Calculated properties

BEEF-vdW gives a film, in (110) orientation, of MnAu8Cu2 (~8 Å thick, indexed on the ordered crystal's axes) an electronic density of states near the Fermi level (within about 0.2 eV) of 0.370 states/eV per atom, a near-EF spin polarization of -11.15 % and a maximum site-projected spin moment of 4.077 μB.

DFT-r2SCAN predicts that a neutral B_i center in ScZnIn2 (P4/mmm) (32-atom supercell) has a largest displacement of a host atom of 0.147 Å.

DFT-PBEsol gives an Au_Pd center in BaPdRhGe2 (I-4m2) (substitution level 1/5) a substitution energy of 0.9 eV.

DFT-HSE06 gives the (001) surface of LaYS3 (P21/m) (t_film = 15.6 Å) an ionisation energy of 6.4 eV.